crystal, symmetry, system, functional, computed largest Eg near the Fermi energy [eV], computed energy gap between occupied and unoccupied states [eV]
AsP3, R3, "Sb substituting for As, 1 in 18", mBJ, 1.440, 1.440